Q: What does GGA-PBEsol give for VCo₂Al (Fm-3m)?
A: The Debye temperature ΘD from the average sound velocity is 577.5 K.

Task: estimate the MACE-MPA-0 (machine-learned potential) result for α-quartz SiO₂.
Answer: Debye temperature ΘD from the average sound velocity 565.1 K
Experimentally, it has a Debye temperature of 558 K (α-quartz, low-temperature limit).

Q: What does PET-OMat-S (machine-learned potential) give for GaAl₂P₂As (Imm2)?
A: The Debye temperature ΘD from the average sound velocity is 434.1 K.

Q: What does PET-OMAD-S+D3(BJ) (machine-learned potential) give for In₂AlSb₃ (C222₁)?
A: The Debye temperature ΘD from the average sound velocity is 210.5 K.